DFT results

DFT-r2SCAN predicts that CaNi6Sn6 (Immm, orthorhombic) has an ε″ (interband, 3 eV) of 16 and an ε″ (interband, 5 eV) of 11.
r²SCAN+rVV10 gives Cs6PdSb2 (R-3m, rhombohedral) an ε″ (interband, 3 eV) of 8.7 and an ε″ (interband, 5 eV) of 3.5.
DFT-r2SCAN gives Zn28In (I-43m, cubic) an ε″ (interband, 0.5 eV) of 152, an ε″ (interband, 0.75 eV) of 77, an ε″ (interband, 1 eV) of 42, an ε″ (interband, 1.25 eV) of 50, an ε″ (interband, 1.5 eV) of 41 and an ε″ (interband, 2 eV) of 22.
DFT-r2SCAN gives NbNi9As2 (P4/mmm, tetragonal) an ε″ (interband, 3 eV) of 17 and an ε″ (interband, 5 eV) of 9.6.